Calculated properties

montroydite (HgO) [Pnma], Au dopant on a Hg site, 1 out of 16 by rVV10 → total spin magnetic moment of the cell 1 μB, max. atomic spin moment ms 0.321 μB
InSiO₃ [P3̄1m], (112̄0) slab, 7.1 Å thick film by HISS (remark: doubtful: it includes the strain energy of another functional's geometry) → surface energy γ 1.07 J/m2
Mo₈V₃ [C2/m] by r²SCAN → minimum interatomic distance 2.666 angstrom
Hf2Ni12P7 [P-6] by r2SCAN+SOC → electronic DOS in a window of about ±0.4 eV centered on the Fermi energy 0.445 states/eV per atom
Al₄CuNi [P3̄m1], (101̄0) slab, 7.3 Å thick film by PBEsol → electronic DOS in a window of about ±0.2 eV centered on the Fermi energy 0.428 states/eV per atom
AlCu₂Ta [P4/mmm], neutral Al monovacancy, 32-atom supercell, referenced to the pure elements by r2SCAN+SOC (remark: doubtful: it includes the strain energy of another functional's geometry) → E_form 2.03 eV
Al₄PdY₅ [P4/mmm], (110) slab, 7.5 Å thick film by r2SCAN+SOC → calculated band-gap energy 0.00 eV
Al₂SrAs₂ [R3̄m], Zn dopant on an Al site, 1 out of 14 by optB88-vdW → calculated gap between the highest occupied and lowest unoccupied levels 0.000 eV